Calculated properties

Within PBE, Fe4N (Pm-3m) (+1% uniaxial strain along [001]) is found to have a density of states N(E) averaged over approximately EF ± 0.2 eV of 0.866 states/eV per atom, a DOS spin polarization near EF of -67.31 % and a maximum atom-resolved spin moment of 2.946 μ_B. Measurements on unstrained Fe4N (Pm-3m) find an ordered moment of 3 μB (for Fe, corner site). Within PBE, TaNbCo6 (P-6m2) (under biaxial strain of -1.2% in the (0001) plane) is found to have a density of states N(E) averaged over approximately EF ± 0.2 eV of 0.931 states/eV per atom. Ni3Ag3Bi2 (Pm) was studied in r2SCAN, where its density of states N(E) averaged over approximately EF ± 0.2 eV equals 0.527 states/eV per atom. Within PBEsol, NaCl-type HfC (uniaxial [001] strain of +0.5%) is found to have a density of states N(E) averaged over approximately EF ± 0.2 eV of 0.144 states/eV per atom, an E(ε) − E(0) of 0.396 meV per atom and a uniaxial stress (+ tensile, − compressive) of 2.501 GPa. Within LDA, Pb2BiPS6 (C2/m) (remark: doubtful: the average over energy may be far from the value at the Fermi level itself, and can even change the other way) is found to have a density of states N(E) averaged over approximately EF ± 0.2 eV of 0.279 states/eV per atom. rutile CrO2 (P42/mnm) (started as rutile) was studied in PW91, where its density of states N(E) averaged over approximately EF ± 0.2 eV equals 0.212 states/eV per atom, its DOS spin polarization near EF equals 100 % and its maximum atom-resolved spin moment equals 2.026 μ_B. Within PBEsol, CuMnO2 (C2/m) (+1.5% uniaxial strain along [010]) (remark: doubtful) is found to have a density of states N(E) averaged over approximately EF ± 0.2 eV of 0.128 states/eV per atom, a DOS spin polarization near EF of 75.16 % and a uniaxial stress (+ tensile, − compressive) of 2.499 GPa. Zr2InB (P63/mmc) was studied in PBEsol, where its density of states N(E) averaged over approximately EF ± 0.2 eV equals 0.716 states/eV per atom. ScVSiGe (Pmc2_1) was studied in PBEsol, where its density of states N(E) averaged over approximately EF ± 0.2 eV equals 0.403 states/eV per atom. Within PBE, TiMo2CrB4 (Amm2) (+2% biaxial strain in the (100) plane, other dimensions held) is found to have a density of states N(E) averaged over approximately EF ± 0.2 eV of 0.541 states/eV per atom, a DOS spin polarization near EF of 14.31 %, a maximum atom-resolved spin moment of 0.668 μ_B, an E(ε) − E(0) of 15.39 meV per atom and a half-trace of the in-plane stress tensor (compression negative) of 11.97 GPa. Within rVV10, TiTaTe4 (P-3m1) is found to have a density of states N(E) averaged over approximately EF ± 0.2 eV of 0.613 states/eV per atom. Within WC, LuNi2Si2 (I4/mmm) is found to have a density of states N(E) averaged over approximately EF ± 0.2 eV of 0.595 states/eV per atom. Within PBE, TiN (P6_3/mmc) is found to have a density of states N(E) averaged over approximately EF ± 0.2 eV of 0.565 states/eV per atom. rock salt NbC (Fm-3m) was studied in RPBE, where its density of states N(E) averaged over approximately EF ± 0.2 eV equals 0.377 states/eV per atom and its average band velocity magnitude at EF equals 7.938 10⁵ m/s. TiNbO4 (I-4m2) (on the lattice of NbWO4) was studied in PBE, where its density of states N(E) averaged over approximately EF ± 0.2 eV equals 0.541 states/eV per atom. Within RPBE, PbSi4CGe4 (Imm2) (under biaxial strain of +3% in the (001) plane) is found to have a density of states N(E) averaged over approximately EF ± 0.2 eV of 0.114 states/eV per atom. Ru9Rh (P-6m2) (under biaxial strain of -3% in the (0001) plane) was studied in LAK, where its density of states N(E) averaged over approximately EF ± 0.2 eV equals 0.775 states/eV per atom. NbWCN (Pmm2) ((010) biaxial strain, ε∥ = -4.5%, ε⊥ = 0) was studied in rev-vdW-DF2, where its density of states N(E) averaged over approximately EF ± 0.2 eV equals 0.115 states/eV per atom, its E(ε) − E(0) equals 135.3 meV per atom and its half-trace of the in-plane stress tensor (compression negative) equals -49.31 GPa. Pt4IrAl3 (P3m1) was studied in r2SCAN, where its density of states N(E) averaged over approximately EF ± 0.2 eV equals 0.460 states/eV per atom. Pd4GeSn (P-6m2) was studied in PBEsol, where its density of states N(E) averaged over approximately EF ± 0.2 eV equals 0.468 states/eV per atom. V4CN3 (Cmmm) (with the lattice vectors of Nb4CN3) was studied in PBEsol, where its density of states N(E) averaged over approximately EF ± 0.2 eV equals 0.965 states/eV per atom and its maximum atom-resolved spin moment equals 0.000 μ_B. RuCu3 (C2/m) was studied in PBE, where its density of states N(E) averaged over approximately EF ± 0.2 eV equals 0.534 states/eV per atom and its average band velocity magnitude at EF equals 4.080 10⁵ m/s. Within PW91, a free-standing 2D crystal of TaS2 is found to have a density of states N(E) averaged over approximately EF ± 0.2 eV of 0.739 states/eV per atom. Ti2SiGe (Pmmm) was studied in rSCAN, where its density of states N(E) averaged over approximately EF ± 0.2 eV equals 0.528 states/eV per atom and its average band velocity magnitude at EF equals 3.885 10⁵ m/s.